Simulation summary

DFT (r2SCAN) gives the 11 O atoms (those within 4 Å of the defect) at an O vacancy (charge 0; the missing O was bonded to 1 In, 1 Ga and 2 Zn; nearest metals In at 1.6 Å, Zn at 1.8 Å, Ga at 2.3 Å, Zn at 2.8 Å and Ga at 3.4 Å) in a-InGaZnO4 (cooling rate 270 K/ps) (remark: not checked against measurements; a learned potential made the glass) a mean initial-state ΔEB(O 1s) relative to the same atoms with no defect of 0.01 eV.
DFT (r2SCAN) gives the 12 O atoms (those within 4 Å of the defect) at an O vacancy (charge +2; the missing O was bonded to 1 In and 3 Zn; nearest metals Zn at 1.9 Å, In at 2.1 Å, Zn at 2.2 Å, Zn at 3.1 Å and Zn at 3.2 Å) in amorphous In-Zn oxide (In:Zn = 1:1) (remark: not checked against measurements; a learned potential made the glass; without the cell's charged background, about 0.2 eV higher per unit of positive charge) a mean initial-state ΔEB(O 1s) relative to the same atoms with no defect of 0.09 eV.
DFT (r2SCAN) predicts that the 13 O atoms (those within 4 Å of the defect) at an O vacancy holding one H (charge +1; as H on metal; the missing O was bonded to 2 In and 2 Zn; nearest metals Zn at 2.0 Å, In at 2.2 Å, Zn at 2.2 Å, In at 2.3 Å and Ga at 3.7 Å) in amorphous phase of In-Ga-Zn-O with 5:1:6 cation stoichiometry (remark: not checked against measurements; a learned potential made the glass; without the cell's charged background, about 0.2 eV higher per unit of positive charge) has a mean initial-state ΔEB(O 1s) relative to the same atoms with no defect of 0.11 eV.
DFT (r2SCAN) gives the 13 O atoms (those within 4 Å of the defect) at an O vacancy (charge +2; the missing O was bonded to 3 In and 1 Ga; nearest metals In at 2.1 Å, Ga at 2.1 Å, In at 2.4 Å, In at 2.7 Å and Ga at 3.1 Å) in non-crystalline In-Ga oxide of metal composition In:Ga = 2:1 (remark: not checked against measurements; a learned potential made the glass; without the cell's charged background, about 0.2 eV higher per unit of positive charge) a mean initial-state ΔEB(O 1s) relative to the same atoms with no defect of 0.33 eV.
DFT (r2SCAN) gives the 12 O atoms (those within 4 Å of the defect) at an O vacancy (charge 0; the missing O was bonded to 2 In and 2 Zn; nearest metals In at 1.4 Å, Zn at 2.1 Å, In at 2.7 Å, Zn at 3.2 Å and Zn at 3.3 Å) in amorphous In-Zn oxide (In:Zn = 1:3) (remark: not checked against measurements; a learned potential made the glass; includes a lasting rearrangement of the glass) a mean initial-state ΔEB(O 1s) relative to the same atoms with no defect of 0.10 eV.
DFT (r2SCAN) predicts that the 11 non-hydroxyl O atoms (those within 4 Å of the defect) at interstitial H (charge -1; as a hydroxyl; nearest metals Zn at 2.5 Å, Ga at 2.6 Å, Zn at 2.6 Å, Zn at 2.6 Å and In at 2.7 Å) in amorphous phase of In-Ga-Zn-O with 3:1:2 cation stoichiometry (remark: not checked against measurements; a learned potential made the glass; it may ionize in a larger cell; metals trap two of the electrons, and in HSE06 such forms are almost never as stable as charge +1; includes a lasting rearrangement of the glass; without the cell's charged background, about 0.2 eV higher per unit of positive charge) has a mean initial-state ΔEB(O 1s) relative to the same atoms with no defect of -0.19 eV.
PBEsol on HSE06 geometries gives the model's 20 O atoms bonded to two Zr and one Hf in the orthorhombic Hf0.5Zr0.5O2 in a stack of orthorhombic Hf0.5Zr0.5O2(100) slab supported on non-crystalline SiO2 (remark: atoms' shifts narrowly missed their lab check; one small model of the interface; the alloy is an ordered stand-in) a mean initial-state O 1s binding-energy shift (relative to the mean line inside the orthorhombic Hf0.5Zr0.5O2) of -0.14 eV, a lowest initial-state O 1s binding-energy shift (relative to the mean line inside the orthorhombic Hf0.5Zr0.5O2) of -0.30 eV and a highest initial-state O 1s binding-energy shift (relative to the mean line inside the orthorhombic Hf0.5Zr0.5O2) of 0.21 eV.
DFT (r2SCAN) predicts that the 13 O atoms (those within 4 Å of the defect) at an O vacancy (charge 0; the missing O was bonded to 2 Ga and 2 Zn; nearest metals Ga at 1.5 Å, Ga at 1.7 Å, Zn at 2.5 Å, Zn at 2.6 Å and Ga at 3.3 Å) in non-crystalline Ga-Zn oxide of metal composition Ga:Zn = 5:1 (remark: not checked against measurements; a learned potential made the glass) has a mean initial-state ΔEB(O 1s) relative to the same atoms with no defect of -0.03 eV.
DFT (r2SCAN) gives the 13 non-hydroxyl O atoms (those within 4 Å of the defect) at interstitial H (charge +1; as a hydroxyl; nearest metals Zn at 2.3 Å, Zn at 2.5 Å, In at 2.7 Å, Ga at 2.9 Å and Ga at 3.0 Å) in amorphous phase of In-Ga-Zn-O with 2:2:1 cation stoichiometry (remark: not checked against measurements; a learned potential made the glass; includes a lasting rearrangement of the glass; without the cell's charged background, about 0.2 eV higher per unit of positive charge) a mean initial-state ΔEB(O 1s) relative to the same atoms with no defect of 0.19 eV.
DFT (r2SCAN) predicts that the 13 non-hydroxyl O atoms (those within 4 Å of the defect) at interstitial H (charge +1; as a hydroxyl; nearest metals Zn at 2.4 Å, Zn at 2.5 Å, Zn at 2.6 Å, Zn at 2.6 Å and Zn at 2.7 Å) in amorphous In-Zn oxide (In:Zn = 1:5) (remark: not checked against measurements; a learned potential made the glass; includes a lasting rearrangement of the glass; without the cell's charged background, about 0.2 eV higher per unit of positive charge) has a mean initial-state ΔEB(O 1s) relative to the same atoms with no defect of -0.01 eV.
DFT (r2SCAN) predicts that the 11 O atoms (those within 4 Å of the defect) at interstitial H (charge -1; as H on metal; nearest metals In at 1.8 Å, In at 2.0 Å, In at 2.4 Å, In at 3.2 Å and In at 3.6 Å) in amorphous In-Ga-Zn oxide (In:Ga:Zn = 4:1:1) (remark: not checked against measurements; a learned potential made the glass; the structure isn't a minimum in HSE06; usually not the lowest form at this charge; includes a lasting rearrangement of the glass; without the cell's charged background, about 0.2 eV higher per unit of positive charge) has a mean initial-state ΔEB(O 1s) relative to the same atoms with no defect of -0.14 eV.
DFT (r2SCAN) predicts that the 13 O atoms (those within 4 Å of the defect) at an O vacancy holding one H (charge +1; as H on metal; the missing O was bonded to 2 In, 1 Ga and 1 Zn; nearest metals In at 2.0 Å, In at 2.2 Å, Zn at 2.5 Å, Ga at 2.8 Å and Zn at 3.6 Å) in amorphous In-Ga-Zn oxide (In:Ga:Zn = 5:1:3) (remark: not checked against measurements; a learned potential made the glass; the structure isn't a minimum in HSE06; without the cell's charged background, about 0.2 eV higher per unit of positive charge) has a mean initial-state ΔEB(O 1s) relative to the same atoms with no defect of 0.11 eV.